DFT results

We ran ωB97M-V//ωB97X-D3(BJ) on an intermediate species in the vapor-phase ligand exchange of BBr3 with AlI3 producing BBr2I and AlBrI2 (S = 0, new bonds formed and old bonds not yet broken) (remark: not checked against measurements) and found that its 298 K enthalpy referenced to the isolated reactants is -21.9 kJ/mol.
We ran PBE0-D3(BJ)//ωB97X-D3(BJ) on the reactant complex of the gas-phase protolysis Ni(Me-amd)2 + N2H4 → Ni(Me-amd)(NH2NH) + HMe-amd (singlet; HMe-amd: N,N'-dimethylacetamidine, Me-amd: N,N'-dimethylacetamidinate) (remark: not checked against measurements) and found that its 298 K enthalpy referenced to the isolated reactants is -39.0 kJ/mol.
We ran ωB97M-V//ωB97X-D3(BJ) on the pre-reaction complex for the gas-phase abstraction reaction Pt(CH3)2(CO)2 + NH2 → Pt(CH2)(CH3)(CO)2 + NH3 (S = 1/2) (remark: not checked against measurements) and found that its 298 K enthalpy referenced to the isolated reactants is 0.3 kJ/mol.
When the reactant complex of the gas-phase ligand exchange NbCp(CO)4 + AlH3 → NbH(CO)4 + AlH2Cp (spin singlet) is calculated with ωB97M-V//ωB97X-D3(BJ) (remark: not checked against measurements), the 298 K enthalpy referenced to the isolated reactants is -37.1 kJ/mol.
When the reactant complex of the gas-phase reaction Hf(MeCp)2(CH3)2 + Si(OH)(CH3)(OSiH3)2 → Hf(OSi(CH3)(OSiH3)2)(MeCp)(CH3)2 + MeCpH (singlet; second reactant: a molecular model of a silanol beside a methyl; surface modeled: a low-k organosilicate; MeCpH: 1-methylcyclopentadiene) is calculated with PW6B95-D3(BJ)//ωB97X-D3(BJ) (remark: not checked against measurements), the 298 K enthalpy referenced to the isolated reactants is -33.7 kJ/mol.
We ran r²SCAN-D4//ωB97X-D3(BJ) on the product complex of the gas-phase protolysis Ir(acac)(CO)2 + CH3SH → Ir(CH3S)(CO)2 + Hacac (singlet; Hacac: acetylacetone (enol), acac: acetylacetonate) (remark: not checked against measurements) and found that its 298 K enthalpy referenced to the isolated reactants is -12.3 kJ/mol.
When the pre-reaction complex of the gas-phase protolysis IrCl(CO)3 + (CH3)3CNH2 → Ir((CH3)3CNH)(CO)3 + HCl (spin singlet) is calculated with r²SCAN-D4//ωB97X-D3(BJ) (remark: not checked against measurements), the 298 K enthalpy referenced to the isolated reactants is -46.7 kJ/mol.
When the product complex of the gas-phase silylation Pt(acac)2 + SiHCl3 → Pt(SiCl3)(acac) + Hacac (singlet; Hacac: acetylacetone (enol), acac: acetylacetonate) is calculated with PW6B95-D3(BJ)//ωB97X-D3(BJ) (remark: not checked against measurements), the 298 K enthalpy referenced to the isolated reactants is -82.7 kJ/mol.
When the gas-phase MoF5 + AlH(CH3)2 ligand-exchange product complex before dissociation into MoHF4 and Al(CH3)2F (S = 1/2) is calculated with PW6B95-D3(BJ)//ωB97X-D3(BJ) (ωB97X-V for some structures) (remark: not checked against measurements), the 298 K enthalpy referenced to the isolated reactants is -228.6 kJ/mol.
When the reactant complex of the gas-phase protolysis VCl4 + HN(CH3)2 → V(N(CH3)2)Cl3 + HCl (doublet) is calculated with PBE0-D3(BJ)//ωB97X-D3(BJ) (remark: not checked against measurements), the 298 K enthalpy referenced to the isolated reactants is -84.9 kJ/mol.
When the pre-reaction complex of the gas-phase ligand exchange PtF6 + Ga(CH3)3 → Pt(CH3)F5 + Ga(CH3)2F (multiplicity = 3) is calculated with PW6B95-D3(BJ)//ωB97X-D3(BJ) (remark: not checked against measurements; strong spin-orbit coupling is left out), the 298 K enthalpy referenced to the isolated reactants is -307.5 kJ/mol.
We ran r²SCAN-D4//ωB97X-D3(BJ) on the reactant complex of the gas-phase ligand exchange Ir(EtCp)(CO)2 + AlH3 → IrH(CO)2 + AlH2(EtCp) (spin singlet) (remark: not checked against measurements) and found that its 298 K enthalpy referenced to the isolated reactants is -85.7 kJ/mol.
When the reactant complex of the gas-phase oxidative addition Ir(acac)(CO) + HBr → IrH(acac)Br(CO) (singlet; acac: acetylacetonate) is calculated with ωB97M-V//ωB97X-D3(BJ) (remark: not checked against measurements), the 298 K enthalpy referenced to the isolated reactants is -104.9 kJ/mol.
When the initial complex formed between Ru(OH)2Cl2 and H2O in the gas phase before protolytic cleavage to Ru(OH)3Cl and HCl (spin singlet) is calculated with PW6B95-D3(BJ)//ωB97X-D3(BJ) (remark: not checked against measurements), the 298 K enthalpy referenced to the isolated reactants is -87.5 kJ/mol.
We ran r²SCAN-D4//ωB97X-D3(BJ) on the reactant complex of the gas-phase oxidative addition Rh(EtCp)(CO) + CH3OH → RhH(CH3O)(EtCp)(CO) (spin singlet) (remark: not checked against measurements) and found that its 298 K enthalpy referenced to the isolated reactants is -86.1 kJ/mol.
We ran r²SCAN-D4//ωB97X-D3(BJ) on the reactant complex of the gas-phase protolysis Sc(MeCp)3 + N2H4 → Sc(NH2NH)(MeCp)2 + MeCpH (singlet; MeCpH: 1-methylcyclopentadiene) (remark: not checked against measurements) and found that its 298 K enthalpy referenced to the isolated reactants is -66.6 kJ/mol.
When the reactant complex of the gas-phase ligand exchange PtH2(MeCp)(CH3) + BH3 → PtH3(MeCp) + BH2CH3 (spin singlet) is calculated with r²SCAN-D4//ωB97X-D3(BJ) (remark: not checked against measurements), the 298 K enthalpy referenced to the isolated reactants is -53.8 kJ/mol.
We ran ωB97M-V//ωB97X-D3(BJ) on the reactant complex of the gas-phase protolysis Al(C2H5)2(CH3O) + CH3OH → Al(C2H5)(CH3O)2 + C2H6 (singlet) (remark: not checked against measurements) and found that its 298 K enthalpy referenced to the isolated reactants is -83.7 kJ/mol.
When the reactant complex of the gas-phase protolysis Mo(N(CH3)2)4 + CH3CH(CH3)OH → Mo(CH3CH(CH3)O)(N(CH3)2)3 + HN(CH3)2 (singlet) is calculated with PW6B95-D3(BJ)//ωB97X-D3(BJ) (remark: not checked against measurements), the 298 K enthalpy referenced to the isolated reactants is -23.1 kJ/mol.
We ran ωB97M-V//ωB97X-D3(BJ) on the initial complex formed between RuF5 and HCOOH in the gas phase before protolytic cleavage to Ru(HCOO)F4 and HF (on the quartet potential energy surface) (remark: not checked against measurements) and found that its 298 K enthalpy referenced to the isolated reactants is -169.7 kJ/mol.
We ran ωB97M-V//ωB97X-D3(BJ) on the product complex of the gas-phase protolysis ZrF4 + HBr → ZrBrF3 + HF (singlet) (remark: not checked against measurements) and found that its 298 K enthalpy referenced to the isolated reactants is -10.7 kJ/mol.
We ran r²SCAN-D4//ωB97X-D3(BJ) on the product complex of the gas-phase ligand exchange WH2Cp2 + BCl3 → WHCp2Cl + BHCl2 (spin singlet) (remark: not checked against measurements) and found that its 298 K enthalpy referenced to the isolated reactants is -38.8 kJ/mol.
We ran ωB97M-V//ωB97X-D3(BJ) on the reactant complex of the gas-phase ligand exchange Ti(CH3)2I2 + Al(CH3)3 → Ti(CH3)3I + Al(CH3)2I (singlet) (remark: not checked against measurements) and found that its 298 K enthalpy referenced to the isolated reactants is -27.6 kJ/mol.
When the reactant complex of the gas-phase reaction MoH2Cp2 + Si(NH2)(OSiH3)3 → MoH(NHSi(OSiH3)3)Cp2 + H2 (singlet; second reactant: a molecular model of an amino group on oxide; surface modeled: silicon oxynitride) is calculated with PBE0-D3(BJ)//ωB97X-D3(BJ) (remark: not checked against measurements), the 298 K enthalpy referenced to the isolated reactants is -39.7 kJ/mol.